Within r2SCAN, the complex formed by a missing carbon atom and a substitutional chlorine impurity at the carbon site in 4H-silicon carbide (P6_3mc) (4H host, C1-symmetric defect of net charge +2) is found to have an average distance between the defect Cl atom and 3 neighboring Si atoms of 2.252 Å and a total magnetic moment (spin contribution) of 1 μ_B.